DFT results

| Formula | Symmetry | System | Functional | Remark | Result |
|---|---|---|---|---|---|
| methylated amorphous SiO₂ as a model for SiOCH, with 2.8 Si–CH₃ nm⁻² and 1.4 OH nm⁻² | - | (2,4-dimethylpentadienyl)(ethylcyclopentadienyl)ruthenium adsorbed on a full inhibitor layer of acetic acid (bound by AcOH + OH* → C2H3O2* + H2O; 0.7 per nm²), 1.45 nm² periodic slab model | transition-state theory on ωB97M-V//r2SCAN+rVV10 | not checked against measurements; one patch of a glass that a learned potential made; the slab may have a lower form; with estimated vibrations | log10[k_des,mol (s⁻¹)] at 150 °C 11.0; log10[k_des,mol (s⁻¹)] at 250 °C 12.6 |
| gas-phase reaction SiH3(NH2) → SiH2 + NH3 | - | - | transition-state theory on CCSD(T)//PBE0-D3(BJ) | not checked against measurements | log10 of the high-pressure-limit unimolecular rate constant k∞ in s⁻¹ at 200 °C -20.7; log10 of the high-pressure-limit unimolecular rate constant k∞ in s⁻¹ at 300 °C -14.7; log10 of the high-pressure-limit unimolecular rate constant k∞ in s⁻¹ at 400 °C -10.6 |
| a-Al₂O₃ slab with 7.2 surface OH per nm² | - | reaction O-H* + Ru(EtCp)2 → O-Ru(EtCp)* + EtCpH (Ru(EtCp)2 = bis(ethylcyclopentadienyl)ruthenium), 1.11 nm² periodic slab model | ωB97M-V//r2SCAN+rVV10 | r2SCAN+rVV10 missed its lab check on barriers; includes a surface proton's move; one patch of a glass that a learned potential made; the slab has a lower form | activation energy Ea referenced to the adsorbed state 2.27 eV |
| the gas-phase ion-pair formation e⁻ + SiMeCl3 → SiMeCl2⁺ + Cl⁻ + e⁻ | - | - | PBE0-D3(BJ)//ωB97X-D3(BJ) | not checked against measurements | 0 K thermochemical threshold energy 8.49 eV |
| intermediate in the aqueous cleavage of the Si-C bond of Si(OSiH3)3-CH3 (a cluster model of a low-k organosilicate) by F⁻ | - | 3 further explicit waters, etchant at 1 mol/L, associative path; at this point: adduct | ωB97M-V/SMD//B3LYP-D4 | - | Wiberg index of the scissile Si–C bond to the leaving group 0.78; IAO-derived charge of the silicon center 1.79 e; IAO-derived partial atomic charge on the C being displaced -0.91 e; Wiberg bond index of the newly formed Si–F bond 0.45 |
| Ca-doped polar orthorhombic ZrO₂ (Pca2₁) with Ca on 9.38% of cation sites and charge-compensating vacancies on 4.69% of O sites | - | σ = 0, single SQS configuration, Zr₂₉Ca₃O₆₁ | DFT-PBEsol | not checked against measurements; the polar phase is strongly distorted | cell length a 5.213 Å; b-axis lattice constant 5.098 Å; lattice constant c 5.118 Å |
| wurtzite zinc(II) oxide | - | N-on-O substitution, charge state 0, Cs symmetry, close to C3v | HSE06 at r2SCAN's lattice | - | average distance between the defect N atom and 4 neighboring Zn atoms 1.978 Å |
| iridium | Fm3̄m, #225 | substrate-free layer, 1.09 nm thick, parallel to the (110) plane, 8 atomic layers thick, top surface covered by an ordered oxygen overlayer at 9.5 atoms nm⁻² | PBEsol on rescaled r2SCAN geometries | not checked against measurements | oxygen adsorption energy ΔE_ads per adatom (referenced to ½ O₂, negative if favorable, without zero-point correction) -2.10 eV |
| polar orthorhombic (Pca21) HfO2 with La on 12.5% of the cation sites and compensating vacancies on 3.12% of the O sites | - | (001) film at 0% biaxial strain, one quasi-random Hf28La4O62 cell | r2SCAN+rVV10 | - | average QTAIM atomic charge of La 2.15 e; average QTAIM atomic charge of Hf 2.72 e; average QTAIM atomic charge of O -1.37 e |
| gaseous AlFI2 | - | name: fluorodiiodoaluminium | PBE0-D3(BJ)//ωB97X-D3(BJ) | not checked against measurements | vertical EA 0.42 eV; EA (adiabatic) 1.64 eV; VDE of the anion 2.65 eV |
| gaseous C2HF3 | - | name: trifluoroethylene | binary-encounter-Bethe (BEB) theory on Hartree-Fock orbitals with an ωB97M-V threshold | - | maximum of the total ionization cross section σ_ion(E) for electron collisions 6.21 Å² |
| amorphous InGaZnO_x (In/Ga/Zn molar ratio 2/1/1) | - | O atom (bonded to 3 In and 1 Zn at 1.97 to 2.26 Å), defect-free quenched configuration #3 | HSE06 on r2SCAN geometries | such values missed their lab check; a learned potential made the glass | C_Q(¹⁷O) 2.08 MHz |
| van der Waals stack of 3 WSe₂ monolayers in AbA/BcB/AbA registry | - | stacking order: bottom → top, anions: uppercase, doping: symmetric dual gate, carrier temperature: 300 K, geometry: fixed | DFT (LDA) | not checked against measurements | share of the doped holes in layer 1 from the bottom at p2D = 3×10¹³ cm⁻² 0.22; share of the doped holes in layer 2 from the bottom at p2D = 3×10¹³ cm⁻² 0.57; share of the doped holes in layer 3 from the bottom at p2D = 3×10¹³ cm⁻² 0.22; share of the doped holes in layer 1 from the bottom at p2D = 1×10¹³ cm⁻² 0.20; share of the doped holes in layer 2 from the bottom at p2D = 1×10¹³ cm⁻² 0.60; share of the doped holes in layer 3 from the bottom at p2D = 1×10¹³ cm⁻² 0.20 |
| non-crystalline Si₃N₄ with 4.3 surface NH₂ and 4.3 surface NH per square nanometer | - | reaction RuO4 → RuO4* (in which the surface's Si-N bond parts) at a full inhibitor layer of 2,2,6,6-tetramethyl-3,5-heptanedione (enol) (bound by Hthd + NH2* → C11H19O2* + NH3; 1.7 per nm²), less one molecule per cell,, supercell area 1.16 nm², p_gas = 10 Pa | transition-state theory on optB88-vdW//r2SCAN+rVV10 | not checked against measurements; from a constrained structure, not a true saddle; its edge-sharing tetrahedra may be unusually reactive; one patch of a glass that a learned potential made; the reference layer relaxed to a lower form; the slab has a lower form; with estimated vibrations | log10 of the rate constant from the adsorbed state in s⁻¹ at 250 °C -30.5 |
| a free-standing (210) film of 3 cation layers cut from brookite (Pbca) TiO2 | - | indexed on a 9.2 × 5.4 × 5.1 Å cell, bare | r2SCAN+rVV10 | not checked against measurements | average nearest-neighbour bond length in cation plane 1 counted inwards from the surface (mean of upper and lower faces) 1.910 Å; average nearest-neighbour bond length in cation plane 2 counted inwards from the surface (mean of upper and lower faces) 1.937 Å |
| amorphous Al₂O₃ film on amorphous In₃GaZn₂O₈ | - | Al atom (bonded to 4 O at 1.72 to 1.83 Å; 1.9 Å from the defect's centre; 1.8 Å into the amorphous Al2O3 from the interface) at an O vacancy (charge +2; 0.1 Å into the amorphous In3GaZn2O8 from the interface) in a stack | r2SCAN ΔSCF on HSE06 geometries | atoms' shifts narrowly missed their lab check; one small model of the interface; includes a wider rearrangement of the stack; atoms move off their sites; the frozen core made Al's shifts 12% off in test molecules | ΔBE(Al 2p) vs. the interior mean of defect-free amorphous Al₂O₃ 0.45 eV |
| amorphous Ga-Zn mixed oxide with a molar Ga-to-Zn ratio of 1:2 | - | Zn atom (neighbours O at 1.90, 1.94 and 1.96 Å; nearest metal Ga at 2.97 Å; 3.85 Å from the defect) at an O vacancy (charge +1; the missing O was bonded to 1 Ga and 3 Zn; nearest metals Ga at 2.0 Å, Zn at 2.1 Å, Zn at 2.3 Å, Zn at 2.4 Å and Zn at 3.5 Å) | LAK on r2SCAN geometries | not checked against measurements; a learned potential made the glass; the isotropic part lacks core polarization; this form is never the stable one in HSE06 | A_iso(⁶⁷Zn) 16.0 MHz; principal ⁶⁷Zn HFCC (smallest in magnitude) 15.4 MHz; principal ⁶⁷Zn hyperfine coupling constant of intermediate magnitude 15.6 MHz; largest-magnitude principal value of the ⁶⁷Zn hyperfine tensor 17.0 MHz |
| acid ionization [VOF₃(HF)(H₂O)](aq) ⇌ H⁺(aq) + [VOF₄(H₂O)]⁻(aq) | - | - | DLPNO-CCSD(T)/CBS//B3LYP-D4 plus ωB97M-V/SMD solvation with no outer waters and a literature proton hydration energy | the same calculation in ωB97M-V/SMD missed its lab check; the method's mean absolute error on like measurements is 4.4 log units | pK_a at 25 °C -8.7 |
| amorphous In2O3 | - | O atom (of those within 4 Å) whose 1s level changes most at an O vacancy (charge 0) | r2SCAN with a full core hole | such values missed their lab check; a learned potential made the glass; most sites may ionize in a larger cell; some sites aren't minima in HSE06; some sites include a lasting rearrangement of the glass | change in centroid energy of an atom's O K-edge absorption on introducing the defect, average of 12 sites -0.01 eV; shift in the center of gravity of the O K-edge absorption spectrum relative to the same atom in the defect-free structure, lowest value among 12 sites -0.37 eV; defect-induced shift of the O K-edge XAS centroid for the same atom (highest of 12 sites) 0.45 eV; 1σ width of the distribution of O K-edge absorption centroid shifts over 12 sites 0.23 eV; shift of the centroid of the O K-edge absorption (relative to the same atom without the defect, mean over the 5 sites where it's bonded to 3 In) -0.05 eV; shift of the centroid of the O K-edge absorption (relative to the same atom without the defect, mean over the 7 sites where it's bonded to 4 In) 0.02 eV |
| product complex for the gas-phase protonolysis reaction TiCl₄ + N₂H₄ → Ti(NH₂NH)Cl₃ + HCl | - | singlet state | PW6B95-D3(BJ)//ωB97X-D3(BJ) | not checked against measurements | ΔH_298 with respect to the isolated reactants -12.2 kJ/mol |
| shorted metal-ferroelectric-metal structure of Pca2_1 Hf₀.₅Zr₀.₅O₂(001) with Ti-terminated TiN(111) as top and bottom electrodes | - | 8 cation planes thick, ordered alloy, rock-salt TiN strained to fit the film, abrupt single-domain model, polarization counted from cubic fluorite, with 1 O removed for each outermost cation at its top interface, at the bottom electrode | RPBE on r2SCAN+rVV10 geometries | the same calculation in r2SCAN+rVV10 missed its lab check; a band edge is near the Fermi level in r2SCAN+rVV10, so carriers may spill into the film; includes any change in the interface's bonding | change in electron Schottky barrier height on polarization reversal (P away from minus toward the electrode) 0.27 eV |
| TiN(111)/o-Hf₀.₅Zr₀.₅O₂/TiN(111) heterostructure with extra O at an areal density of 5.6 nm⁻² | - | O atom (bonded to 3 Ti at 2.21 to 2.28 Å and 2 Zr at 2.23 to 2.24 Å; 2.5 Å from the defect's centre; 1.4 Å outside the electrode's outer plane that the polarization points away from) at an O vacancy (3.8 Å into the orthorhombic Hf0.5Zr0.5O2 from the electrode's outer plane that the polarization points away from) in a stack | r2SCAN ΔSCF | atoms' shifts narrowly missed their lab check; one small model of the interface; the oxide has a head-to-head domain wall; the shift's zero is unsure by a few tenths of an eV | core-level O 1s binding-energy shift (relative to the mean line 3 to 5.5 Å from the metal in the orthorhombic Hf0.5Zr0.5O2 without the defect) -0.13 eV |
| α-gallia | - | interstitial Fe | r2SCAN with HSE06 band edges | a lower state may be missing; less sure for a partly filled d or f shell; an unsure finite-size correction; the host's gap may be too narrow | transition level (4+/3+) above Ev 1.21 eV; transition level (4+/3+) below Ec 3.43 eV; triple donor level (3+/2+) above Ev 2.33 eV; triple donor level (3+/2+) below Ec 2.31 eV |
| Sn_In + H near the a-Al₂O₃/bixbyite-In₂O₃(001) interface | - | in bixbyite In₂O₃, 0.9 Å from interface 1 | TASK | one site in one model; shallow levels aren't counted | lowest-energy charge state throughout the gap of In₂O₃ (bixbyite) 2 e |
| Sr-Mo co-doped m-ZrO₂ (P21/c), 6.25 cat% Sr and 6.25 cat% Mo | - | σ = 0, single SQS configuration, Zr₂₈Sr₂Mo₂O₆₄ | r2SCAN+rVV10 | not checked against measurements | smallest of the three pseudocubic lattice parameters 5.145 Å; second-longest pseudocubic lattice parameter 5.261 Å; longest pseudocubic lattice parameter 5.287 Å |
| silicon (amorphous, hydrogenated, 10 at.% H, cell formula H₁₂Si₁₀₈) | - | one CO molecule | PBE0-D3(BJ) on r2SCAN+rVV10 geometries | not checked against measurements; a learned potential made the glass; for the intact gas, which may also react with the glass; may be too low, as a cell with no path isn't counted; in some cells the gas is partly an ion, which semilocal DFT favours | 2-cell median of the bottleneck energy on the easiest permeation path through the glass, relative to the permeant in vacuum 1.76 eV; median percolation barrier for diffusion through 2 glass cells, each measured from its deepest site 1.69 eV |
| RhO(CH₂CHCHCH₂)(ads) → RhO(ads) + CH₂CHCHCH₂(ads) on Rh(211) | - | - | RPBE//rev-vdW-DF2 | - | activation energy (Ea) relative to the adsorbed reactant state 0.23 eV |
| [Mn(NH₃)₂(H₂O)₄]²⁺ complex in water | - | octahedral, S = 5/2 | B3LYP-D4/C-PCM with no outer waters | - | bond distance d(O–H) for the H with the most positive atomic charge 0.971 Å; E_ZPE 446.2 kJ/mol; coordination number of manganese 6 |
| MoH₂ adspecies on the Si termination of tetragonal MoSi₂(112) | - | - | RPBE//rev-vdW-DF2 | the same calculation in rev-vdW-DF2 missed its lab check | ΔEf vs. Mo(s) and H₂(g) -0.17 eV |
| H-covered (0001̄) face of 4H-SiC | - | neutral B atom on C's site, 0.98 nm² simulation cell | rev-vdW-DF2//r2SCAN+rVV10 | r2SCAN+rVV10 missed its lab check | segregation energy from the fifth atomic layer to the top atomic layer (negative if favourable) -0.24 eV; ΔE_seg from the 5th to the 3rd atomic layer (negative favours segregation) -0.02 eV; segregation energy from the fifth atomic layer to the top atomic layer, with that site's H gone to the gas as ½ H2 (negative if favourable) 0.79 eV |
| clean Ru(0001) surface | - | reaction Ru(tmm)(CO)3 → Ru(tmm)(CO)2* + CO* (Ru(tmm)(CO)3 = tricarbonyl(trimethylenemethane)ruthenium) at a full inhibitor layer of ethanol (bound by EtOH → C2H5O* + ½ H2; 5.7 per nm²), 1.57 nm² periodic slab model | r2SCAN+rVV10 | the inhibitors move aside, over an unknown barrier | TS Ru···C distance, shorter reacting contact 1.95 Å; max of the two reacting Ru-C distances at the TS 2.90 Å; transition-state Ru–Ru separation at the reaction centre 2.87 Å |
| Mo(111) surface reaction step MoO₂Br₂(s) + BH₂(s) → MoO₂Br(s) + BH₂Br(s), with (s) denoting an adsorbed surface species | - | - | rev-vdW-DF2 | this method missed its lab check; only an estimate, as no saddle converged; a reactant or product has no intact minimum | energy barrier measured from the isolated adsorbed reactants 1.57 eV |